PbY8Ta3O21 [C2]
functional: r²SCANh
calculated band gap with spin-orbit coupling: 1.68 eV
density: 6.77 g/cm³
energy above competing phases: 19 meV/atom